Computed values

r2SCAN predicts that Y<sub>4</sub>Hf<sub>2</sub>As<sub>5</sub>P (Cm, no. 8) has a mean distance from P to its 6 nearest neighbours of 2.755 Å and a mean distance from As to its 6 nearest neighbours of 2.832 Å.

r2SCAN gives La12AsPS10 (C2/m) a mean distance from P to its 6 nearest neighbours of 2.932 Å and a mean distance from As to its 6 nearest neighbours of 2.987 Å.

r2SCAN predicts that Sc<sub>4</sub>TaP<sub>3</sub>N<sub>2</sub> (Imm2, no. 44) has a mean distance from P to its 6 nearest neighbours of 2.561 Å.